First-principles data

crystal & space group & case & method & result \\
\hline
TlAuI2Br6 & P-1 & - & r2SCAN+rVV10 & asymmetry parameter of the electric field gradient at Tl 0.18; gold electric field gradient (V$_{zz}$) -5.04 ×10²¹ V/m²; asymmetry parameter of the electric field gradient at Au 0.39; Au quadrupolar coupling magnitude 66.7 MHz; highest-frequency Au NQR line 34.2 MHz \\
La$_3$IrAu & P$\bar{1}$ & Au-197 Mossbauer data & r²SCAN & electric quadrupole splitting at the gold nucleus 1.76 mm/s; gold electric field gradient (V$_{zz}$) 15.6 ×10²¹ V/m²; asymmetry parameter of the electric field gradient at Au 0.64 \\